Calculated properties

crystal; space group; system; theory; average S–Si bond length over 3 bonds to the defect S [Å]
4H-SiC; P63mc; S on C's site next to vanadium (V, which isn't a vacancy) on Si's site, 4H polytype, charge +2, Cs but nearly C3v symmetry; PBEsol at r2SCAN's lattice; 2.199